HISS gives a Si dangling bond (backed by three Si) near the interface of HfO2 on Si(001) (0.6 Å into the Si from interface 1, the upper (001) face of Si against HfO2, total charge 0, reaction: Si• + H2O → Si-OH + H) (remark: one path at one site in one model; the released atom ends up bonded, not free; an end point may not be fully relaxed; not checked against measurements) an EIS relative to neutral DB + H2O(g) of -0.11 eV and an energy of the final state with respect to the neutral dangling bond plus free H2O of 0.31 eV.
r2SCAN gives a first-layer C_Si antisite with one dangling bond and three C nearest neighbors close to the SiO2 interface on the polar surfaces of 4H-SiC (model 4) (0.9 Å into the 4H-SiC from interface 1, the Si face, (0001), of 4H-SiC against SiO2, total charge 0, reaction: C• + H2O → C-OH + H) (remark: one path at one site in one model; not checked against measurements) an EIS relative to neutral DB + H2O(g) of -0.06 eV, an ETS relative to neutral DB + H2O(g) of 2.21 eV and an energy of the final state with respect to the neutral dangling bond plus free H2O of 1.50 eV.